With r²SCAN+U, we obtain for Cl8 K2 Np1 Sn1 in P2/m a Js of 0.086 T.